Calculated properties

- EuTl2 (P63/mmc): r2SCAN width of the photon-energy range with hyperbolic dispersion 0.00 eV, mean imaginary part of the interband dielectric function from 800 to 2500 nm 33
- NaMnCm3Ti3O12 (P1): r2SCAN+U (remark: One compound that might be among its lowest competing phases, Na5Mn6Cm11Ti10O48 (structure by analogy, space group P1, with 80 atoms in its primitive cell), went uncalculated, so the energy above the hull may be too low) energy above the convex hull 11 meV/atom
- TmCoSi2 (Cmcm): r2SCAN L* 69, a* 3, CIELAB yellow-blue coordinate b* 0.00, CIELAB chroma 3
- Rh3Ga4 (R-3m): r2SCAN average Bader volume per Rh atom 17.3 Å^3, average Bader volume per Ga atom 12.9 Å^3
- FrMnAs (P4/nmm): r2SCAN+rVV10 minimum Mn–As interatomic distance 2.60 Å, minimum Fr–As interatomic distance 3.60 Å
- Ca2PdCu (Fm-3m): r2SCAN volume 22 Å3/atom
- Ti4ZnC2Sb (P-6m2): r2SCAN titanium 3d density of states at the Fermi energy per eV per titanium atom 0.70, zinc 3d density of states at the Fermi energy per eV per zinc atom 0.016, carbon 2p density of states at the Fermi energy per eV per carbon atom 0.071, antimony 5s density of states at the Fermi energy per eV per antimony atom 0.035, antimony 5p density of states at the Fermi energy per eV per antimony atom 0.41
- C8H7CuO2S (Pc): r2SCAN+rVV10 density 2.04 g/cc
- SrAgSn2 (Cmcm): r2SCAN Ag 4d electron count per atom (filled states) 9.8, barycentre of the filled part of the Ag 4d band referenced to the Fermi energy -5.19 eV, Sn 5s electron count per atom (filled states) 1.6, barycentre of the filled part of the Sn 5s band referenced to the Fermi energy -7.28 eV, Sn 5p electron count per atom (filled states) 3.1, barycentre of the filled part of the Sn 5p band referenced to the Fermi energy -2.64 eV
- CaLa2Y4 (R-3m): r2SCAN plasma frequency 2.08 eV, Fermi velocity v_F (rms) 2.70 ×10⁵ m/s, λ × ρ_0 33.8 ×10⁻¹⁶ Ω m², plasma frequency along the direction where it is lowest 0.47 eV, plasma frequency along the direction where it is highest 2.53 eV, ρ_0λ along the best axis 23.0 ×10⁻¹⁶ Ω m²
- C14 Laves phase TmTc2: r2SCAN Tc–Tc nearest-neighbor distance 2.57 Å, minimum Tm–Tc interatomic distance 3.11 Å
- Y2Pd5Au5 (C2/m): r2SCAN interband imaginary permittivity ε″ at 3 eV 14, interband imaginary permittivity ε″ at 5 eV 7.1
- CsGdSeS (P63mc): r2SCAN+rVV10 shifted to the HSE06 gap ordinary-ray index of refraction at a wavelength of 589 nm 2.42, index of refraction along c at a wavelength of 589 nm 2.33
- Sc2CuSb4 (P-4m2): r2SCAN real part of the dielectric function at 633 nm 2.4, ε_2 at 633 nm 20
- C8H10Cl2MnN4O2 (C2/c): r2SCAN+rVV10 volume 11 Å3/atom
- Sc4Ir2Si (R-3m): r2SCAN average Bader volume per Sc atom 11.2 Å^3, average Bader volume per Ir atom 32.6 Å^3, average Bader volume per Si atom 21.4 Å^3